Calculated properties

compound  system  functional  remark  result
Si–H bond of the SiGe model cluster SiH(GeH3)2–H oxidized by aqueous H2O2 in the presence of NH3  3 additional explicit water molecules, 1 M preassociated etchant, stepwise oxidation  PBE0-D3(BJ)/SMD//B3LYP-D4  this method missed its lab check; the change with temperature is unreliable  log10 of the Eyring rate per bond in s⁻¹ (80 °C, 1 mol/L of preassociated etchant) -3.5
wet etching of the Si-C bond of SiF3-CH=CH2 by OH⁻ (cluster for a low-k film before or after plasma treatment)  3 additional explicit water molecules, 1 M etchant, associative mechanism  r²SCAN-D4/SMD//B3LYP-D4  this method missed its lab check; the change with temperature is unreliable  log10 of the Eyring rate per bond in s⁻¹ (80 °C, 1 mol/L of etchant) -3.8
the aqueous oxidation of the Ge-H bond of GeH2(SiH3)-H (a cluster model of SiGe) by H2SO5  3 further explicit waters, etchant at 1 mol/L, its parts already together, one-step oxidation  LC-ωPBE-D3(BJ)/SMD//B3LYP-D4  this method missed its lab check; the change with temperature is unreliable; B3LYP-D4 and ωB97M-V disagree, so the saddle may be misplaced; ωB97M-V's barriers for Ge and SiGe are far above those from measured etch rates  log10 of the Eyring rate per bond in s⁻¹ (80 °C, 1 mol/L of preassociated etchant) -10.7; log10 of the Eyring rate per bond in s⁻¹ (130 °C, 1 mol/L of preassociated etchant) -8.8
aqueous oxidation of the Si-Si bond of SiH2F-SiH3 (a silicon cluster model) by peracetic acid with HF  3 additional explicit water molecules, 1 M preassociated etchant, stepwise oxidation  PBE0-D3(BJ)/SMD//B3LYP-D4  this method missed its lab check; the change with temperature is unreliable  log10 of the Eyring rate per bond in s⁻¹ (80 °C, 1 mol/L of preassociated etchant) 2.2
aqueous cleavage of the Si-N bond of SiCl(OH)2-NHSiH3 (a cluster model of nitride with leftover Cl) by F⁻ with NH4⁺  extra explicit H2O: 3, etchant: 1 mol/L, preassociated, mechanism: associative  PBE0-D3(BJ)/SMD//B3LYP-D4  this method missed its lab check; the change with temperature is unreliable; ωB97M-V's Si-N barriers are far below those from measured etch rates  log10 of the Eyring rate per bond in s⁻¹ (80 °C, 1 mol/L of preassociated etchant) 4.1
aqueous cleavage of the Si-Ge bond of Si(OH)2-Ge on an edge of a ten-atom cage cut from silicon and capped with H, as on a (100) face, with Si elsewhere (a cluster model of SiGe) by HF2⁻  3 additional explicit water molecules, 1 M etchant, associative mechanism  PBE0-D3(BJ)/SMD//B3LYP-D4  this method missed its lab check; the change with temperature is unreliable; ωB97M-V's barriers for Ge and SiGe are far above those from measured etch rates  log10 of the Eyring rate per bond in s⁻¹ (80 °C, 1 mol/L of etchant) 4.4
aqueous Si–C bond cleavage by H2O, assisted by NH3, in the low-k organosilicate model cluster Si(OSiH3)2(OH)-CH3  3 additional explicit water molecules, 1 M etchant, associative mechanism  ωB97M-V/C-PCM//B3LYP-D4  this method missed its lab check; the change with temperature is unreliable  log10 of the Eyring rate per bond in s⁻¹ (80 °C, 1 mol/L of etchant) -13.7
OH⁻-induced splitting of ScCl2(H2O)-OSc(OH)2(H2O) (Sc2O3 model cluster) at its Sc–O bond under aqueous conditions  microsolvated by 3 additional H2O, c(etchant) = 1 mol/L, bond hydrolysis  PBE0-D3(BJ)/SMD//B3LYP-D4  this method missed its lab check; the change with temperature is unreliable; the metal has fewer neighbors than in many solids, so may react far more easily than its film; the metal may hold too few waters; ωB97M-V's barriers on metals are below measured ones; forms with a further bridge, which can be much lower, were left out  log10 of the Eyring rate per bond in s⁻¹ (80 °C, 1 mol/L of etchant) 6.2
the aqueous cleavage of the Si-Si bond of SiH2(SiH3)-SiH3 (a cluster model of silicon) by water  4 further explicit waters, in pure water, direct path with no adduct  PBE0-D3(BJ)/SMD//B3LYP-D4  this method missed its lab check; the change with temperature is unreliable  log10 of the Eyring rate per bond in s⁻¹ (80 °C, in pure water) -6.7; log10 of the Eyring rate per bond in s⁻¹ (160 °C, in pure water) -4.7
Si-Si bond cleavage in SiH2(SiH3)-SiH3 (a cluster model of silicon) by HF2⁻ in aqueous solution  2 additional explicit water molecules, 1 M etchant, associative mechanism  DLPNO-CCSD(T)/CBS//B3LYP-D4 plus ωB97M-V/SMD solvation  this method missed its lab check; the change with temperature is unreliable  log10 of the Eyring rate per bond in s⁻¹ (80 °C, 1 mol/L of etchant) -5.1
reaction of water with Si(SiH3)3-Br (a cluster model for silicon previously etched with a halogen) that breaks the Si-Br bond in aqueous solution  pure water, 2 explicit water molecules added, via the associative pathway  LC-ωPBE-D3(BJ)/SMD//B3LYP-D4  this method missed its lab check; the change with temperature is unreliable; rough, as its top isn't a saddle  log10 of the Eyring rate per bond in s⁻¹ (80 °C, in pure water) 7.7; log10 of the Eyring rate per bond in s⁻¹ (160 °C, in pure water) 7.3
reaction of HF with Si(OH)2-O in the Si(OH)2O(SiH2O)3 ring (cluster model of SiO2) in aqueous solution, breaking the Si-O bond  3 additional explicit water molecules, 1 M etchant, associative mechanism  LC-ωPBE-D3(BJ)/SMD//B3LYP-D4  this method missed its lab check  log10 of the Eyring rate per bond in s⁻¹ (25 °C, 1 mol/L of etchant) 2.3
scission of the Sn-O linkage in Sn(OH)3-OIn(OH)2(H2O), a cluster model for an oxide containing In, Ga, Zn or Sn such as IGZO or ITO, by H3PO4 in water  3 additional explicit waters, etchant concentration 1 mol/L, via initial coordination of the entering group to the metal  ωB97M-V/C-PCM//B3LYP-D4  this method missed its lab check; the change with temperature is unreliable; the metal has fewer neighbors than in many solids, so may react far more easily than its film; the metal may hold too few waters; ωB97M-V's barriers on metals are below measured ones; forms with a further bridge, which can be much lower, were left out  log10 of the Eyring rate per bond in s⁻¹ (80 °C, 1 mol/L of etchant) 1.8; log10 of the Eyring rate per bond in s⁻¹ (160 °C, 1 mol/L of etchant) 3.7
H3O⁺-assisted cleavage of the Sc–O bond by HF in water for the Sc(OH)2(H2O)-OSc(OH)2(H2O) cluster model of Sc2O3  3 additional explicit water molecules, 1 M preassociated etchant, incoming ligand binds to the metal first  r²SCAN-D4/SMD//B3LYP-D4  this method missed its lab check; the change with temperature is unreliable; the metal has fewer neighbors than in many solids, so may react far more easily than its film; the metal may hold too few waters; ωB97M-V's barriers on metals are below measured ones; forms with a further bridge, which can be much lower, were left out  log10 of the Eyring rate per bond in s⁻¹ (80 °C, 1 mol/L of preassociated etchant) 6.0
Si-O bond breaking by F⁻(aq) in SiO2 modeled as a SiF3-OSi(OH)3 cluster  4 additional explicit water molecules, 1 M etchant, associative mechanism  r²SCAN-D4/SMD//B3LYP-D4  this method missed its lab check; the change with temperature is unreliable  log10 of the Eyring rate per bond in s⁻¹ (80 °C, 1 mol/L of etchant) 7.3
the aqueous cleavage of the Si-O bond of Si(CH3)2(OH)-OSiH3 (a cluster model of a low-k organosilicate) by water (helped by NH3)  3 further explicit waters, etchant at 1 mol/L, associative path  ωB97M-V/C-PCM//B3LYP-D4  this method missed its lab check; the change with temperature is unreliable  log10 of the Eyring rate per bond in s⁻¹ (80 °C, 1 mol/L of etchant) -1.6